| formula | space group | case | functional | remark | surface energy γ [J/m²] |
|---|---|---|---|---|---|
| CaNi6Ge4 | P-6m2, hexagonal | (10-10) surface plane, without spin polarization | DFT (r2SCAN) | - | 1.52 |
| Ti2AgBe2 | P4/mbm, tetragonal | (111) surface plane | DFT (r2SCAN) | - | 2.33 |
| GdPdCd | P-62m, hexagonal | (11-20) surface plane | DFT (r2SCAN) | - | 1.12 |
| CaCu4P2 | R-3m | (10-17) surface | DFT (r2SCAN) | - | 1.00 |
| GdAl3 | Pm-3m | (210) surface | DFT (r2SCAN) | - | 1.17 |
| Ta3Ga2N | P4132, cubic | (210) surface plane | DFT-PBEsol | - | 2.22 |
| Y2Pt3Cu | R-3m | (20-25) surface | DFT (r2SCAN) | perhaps lowered by a distortion | 1.47 |
| YMg2Au3 | P-3m1 | (0001) surface | DFT (r2SCAN) | - | 1.02 |
| Ho3RhO6 | R-3, rhombohedral | (21-31) surface plane | DFT (r2SCAN) | - | 1.50 |
| Y2MnFeO6 | P21/c | (10-1) surface | DFT (r2SCAN) | - | 1.29 |
| AlB2-type HfB2 | - | (11-20) surface plane | DFT (r2SCAN) | - | 3.76 |
| V12Ga3Ge | Pmmm, orthorhombic | (101) surface plane | DFT (r2SCAN) | - | 2.24 |